When a C atom (in C4H11NSi; bonded to 3 H and C; one of 2 alike) of the adsorbed product of the step O-SiH2(NEt2)* + H → O-SiH(NEt2)* + H2 (earlier: SiH2(NEt2)2 binds at O-H and loses NEt2 as HNEt2) on α-cristobalite SiO2(101) with 4.9 single silanols per nm² (coverage 0.61 per nm²) is calculated with r2SCAN ΔSCF on r2SCAN+rVV10 geometries (remark: not checked against measurements; the product may have lower forms), the core-level C 1s binding-energy shift (relative to C bonded to 3 H and C in gaseous SiH2(NEt2)2) is 0.13 eV, the initial-state part of the C 1s shift (relative to C bonded to 3 H and C in gaseous SiH2(NEt2)2) is 0.67 eV and the final-state (screening) part of the C 1s shift (relative to C bonded to 3 H and C in gaseous SiH2(NEt2)2) is -0.54 eV.